DFT results

[rev-vdW-DF2] OH-terminated α-cristobalite SiO2(101) with 4.9 single Si-OH groups per nm², band of the O-H stretch of OH bonded to Si (2 modes per cell) at the reacting site before the step O-H* + Ru(EtCp)(dmpd) → O-Ru(EtCp)* + Hdmpd (dmpd = 2,4-dimethylpentadienyl), 1.6 nm² cell: average length of the stretching bonds = 0.976 angstrom